AM05 gives zinc-blende CuCl in F-43m an elastic constant C33 of 66.8 GPa, an elastic constant C44 of 18.0 GPa and an elastic constant C66 of 18.0 GPa. Experiment gives CuCl (F-43m) a C44 of 14.5 GPa (cubic).